Formula	Space group	System	Functional	Remark	Result
H interstitial near the amorphous HfO₂/monolayer WSe₂ interface	-	0.4 Å into the monolayer WSe2 from interface 1, bonded to 1 O at charge +1, bonded to 1 Hf at charge -1	HSE06+D3(BJ)	one site in one model; one charge is only metastable; its depth differs with its charge; this method missed its lab check; includes rebonding	vertical level above valence band of monolayer WSe2 (charge 0 to -1) 1.27 eV; reorganisation energy released in charge state -1 after vertical charge transition from 0 1.41 eV; ΔQ = (Σ mi ΔR_i²)^½ between charge states 0 and -1 5.9 amu^½ Å
TiN (titanium nitride)	Fm-3m, no. 225	Mo substituting for Ti	r²SCAN	-	QTAIM atomic charge q(Mo) 1.46 e; local magnetic moment on Mo 0.0 μB; V_rel 1.0 Å3; minimum Mo-N distance 2.17 Å